Calculated properties

Cu (Fm-3m), Cl on Cu's site, 108-site supercell by r2SCAN meta-GGA → partial charge on chlorine from Bader analysis -0.61 e, d_min(Cl-Cu) 2.59 Å, Cl coordination number (CN) 12, trace of the relaxation volume tensor 8.8 Å^3, minimum principal value of the elastic dipole tensor Pij 8.9 eV, intermediate eigenvalue of the elastic dipole tensor 9.0 eV
NTa2 (P-31m, #162), chlorine interstitial, lowest-energy site, Cl kicks out N and occupies its site, Cl coordinated by 6 Ta and 1 N, host N displaced off-lattice by r2SCAN meta-GGA → partial charge on chlorine from Bader analysis -1.19 e, Cl Bader volume 14.0 Å^3
pristine Mo(110), Cl atom (in Cl2Ti; bonded to Ti, and to Mo of the surface; one of 2 alike) of reacted TiCl4 (split into Cl2Ti (on Mo) and 2 × Cl (on Mo)), coverage = 0.89/nm2 by r2SCAN on r2SCAN+rVV10 geometries (remark: other products may be lower) → Bader atomic charge q(Cl) in the electronic ground state -0.68 e, Bader atomic charge q(Cl) in the core-hole final state, hole charge counted -0.09 e, change in adsorbate Bader electron population from the ground state to the core-hole state (overestimates electron transfer) 0.62
amorphous Si3N4 bearing 4.3 NH2 groups and 4.3 NH groups per square nanometer, Cl atom (bonded to Cl, and to N of the surface) of intact adsorbed Cl2, coverage = 0.86/nm2 by r2SCAN on r2SCAN+rVV10 geometries (remark: one small patch, and a learned potential made the glass; the surface is metastable, as it has a lower form; less sure, as electrons probably drifted into a level that the hole pulls down) → Bader atomic charge q(Cl) in the core-hole final state, hole charge counted 0.31 e, change in adsorbate Bader electron population from the ground state to the core-hole state (overestimates electron transfer) 0.48